DFT (PBEsol) gives orthorhombic TiAlNb2O8 [C222] (remark: doubtful: it relaxed to a cell whose proportions differ from the given one's by over 8%) a N(E) within ~0.4 eV of EF of 0.520 states/eV per atom, a polycrystalline shear modulus in the Voigt-Reuss-Hill approximation of 50.25 GPa, a Young's modulus (Voigt–Reuss–Hill average) of 138.1 GPa, a maximum zone-centre phonon frequency ω_max of the modelled cell of 789.4 cm⁻¹, an excess enthalpy over a mechanical mixture of I-4m2 TiNbO4 and I-4m2 AlNbO4 of -12.45 meV/atom and a ν_VRH of 0.374.

PET-OMAD-S (machine-learned potential) gives cubic ScCuZnAl [F-43m] a V/N of 15.0 Å³ per atom.

HSE06 hybrid DFT predicts that BaAg2SiS2Te2 [C2] has a calculated lowest direct bandgap of 1.716 eV.

CHGNet 0.3.0+D3(BJ) (machine-learned potential) gives trigonal BaSnWO6 [P312] a lowest zone-centre optic mode frequency (negative when imaginary) of 84.06 cm⁻¹.

HSE06 hybrid DFT predicts that orthorhombic Ti3Ru2PtFe3Al3 [Imm2] has a V/N of 13.1 Å³ per atom.

r2SCAN meta-GGA predicts that tetragonal Nb2RhSi2 [P4/mbm] has a crystallographic density Dx of 7.679 g/cm^3, a mean nearest-neighbor separation of 2.466 angstrom, a cell parameter a of 6.277 angstrom, a c lattice constant of 3.786 angstrom and a mean Nb-site bond distance (CN = 15) of 2.942 angstrom.

HISS predicts that ZrFe4Au [F-43m] (-1.5% biaxial strain in the (001) plane, other dimensions held) has a calculated band-gap energy of 0.00 eV.

RPA@r2SCAN gives tetragonal CaZnMo2O8 [I-4] a formation enthalpy of -2.19 eV atom⁻¹.

RPA@r2SCAN predicts that orthorhombic Rh3PtB4 [C222] (remark: doubtful: the cell and its end members may not have kept one structure) has an excess enthalpy over a mechanical mixture of I4/mmm PtB and I4/mmm RhB of 50.58 meV/atom.

PBEsol+D3 predicts that C3BrN [P21/m] has a formation enthalpy of 0.81 eV atom⁻¹.

DFT (PBEsol) gives monoclinic Sr2SnSiGe [Pm] a calculated band-gap energy of 0.00 eV.

In experiments on SiO2 (amorphous), the band gap is 8.9 eV (approximate). HSE06 hybrid DFT gives β-cristobalite silica [I-42d] a calculated band-gap energy of 7.59 eV.

DFT (PBEsol) predicts that trigonal Rb2AgRhH6 [P-3m1] (biaxially strained by -4.5% in the (0001) plane, cell otherwise fixed) has a lowest zone-centre optic mode frequency (negative when imaginary) of 39.85 cm⁻¹, a relative permittivity εr (electronic contribution, averaged over directions) of 4.000, a directionally averaged long-wavelength refractive index of 2.000 and a ne − no of 0.482.

BEEF-vdW predicts that cubic WFeCoSi [F-43m] has a N(E) within ~0.2 eV of EF of 0.843 states/eV per atom, a mean Fermi velocity ⟨vF⟩ of 2.669 10⁵ m/s, a near-EF spin polarization of 5.74 %, a polycrystalline shear modulus in the Voigt-Reuss-Hill approximation of 76.56 GPa, a Young's modulus (Voigt–Reuss–Hill average) of 207.9 GPa and an elastic stiffness constant C11 of 302.3 GPa.

r2SCAN meta-GGA gives tetragonal NbRh3Ga2 [P4/mmm] a V/N of 14.2 Å³ per atom.

r2SCAN+SOC gives orthorhombic Ca2Rh2Ag [Immm] a formation enthalpy of -0.32 eV atom⁻¹.

DD-RSH-CAM gives rhombohedral BaSrAsI [R3m] ((11-20) plane strained biaxially by +1.6%) a calculated lowest direct bandgap of 2.578 eV.

r2SCAN meta-GGA predicts that orthorhombic CdZn4S3Te2 [Imm2] has a V/N of 24.1 Å³ per atom.

WC predicts that RhNiCu6 [P4/mmm] has a N(E) within ~0.2 eV of EF of 0.740 states/eV per atom.

rVV10 predicts that tetragonal HfNi2B2 [I4/mmm] has a formation enthalpy of -0.58 eV atom⁻¹.

SevenNet-l3i5 (machine-learned potential) predicts that hexagonal SrPd2Al3 [P6/mmm] (remark: without LO-TO splitting) has a highest optical phonon frequency at Γ of 330 cm⁻¹.

HSE06 hybrid DFT gives tetragonal bismuth oxyselenide (Bi2O2Se) [I4/mmm] (+0.5% [100] uniaxial strain) a calculated lowest direct bandgap of 2.058 eV.

MACE-MPA-0 (machine-learned potential) predicts that Nb3Mo3PtAl [R3] (remark: without LO-TO splitting) has a highest optical phonon frequency at Γ of 268 cm⁻¹.

r2SCAN+D3(BJ) gives LiIrTe2 [R-3m] (remark: doubtful) a low-frequency dielectric constant of 34.7.

r2SCAN meta-GGA predicts that orthorhombic Ta2Au [Fmmm] has a cell parameter a of 3.636 angstrom, a b of 4.325 angstrom, a c lattice constant of 13.40 angstrom, a crystallographic density Dx of 17.61 g/cm^3, a mean nearest-neighbor separation of 2.825 angstrom and an average distance d_avg from Ta to the 12 nearest atoms of 2.937 angstrom.

DD-RSH-CAM gives tetragonal Rb2CaCl2I2 [I4/mmm] (biaxially strained by +2% in the (001) plane, cell otherwise fixed) a calculated lowest direct bandgap of 6.780 eV.

HSE06 hybrid DFT predicts that orthorhombic TaSi2C3 [Imm2] has a Debye temperature (elastic) of 575.8 K.

PET-OMat-S (machine-learned potential) predicts that monoclinic Ba2CdB2O6 [C2/m] (+2% [010] uniaxial strain) has a V/N of 14.4 Å³ per atom.

r2SCAN meta-GGA predicts that hexagonal Ti3CuN2 [P6_3/mmc] has a N(E) within ~0.4 eV of EF of 0.586 states/eV per atom.

r2SCAN+D3(BJ)-ATM gives monoclinic K2Li2PtO4 [C2/m] (remark: without LO-TO splitting) a highest optical phonon frequency at Γ of 721 cm⁻¹.

MS2 predicts that tetragonal MgLaPd2Si [I-4m2] has a N(E) within ~0.2 eV of EF of 0.614 states/eV per atom.

evGW0@r2SCAN predicts that Ca3Sn2PbTe6 [C2/m] has a calculated band-gap energy of 0.74 eV.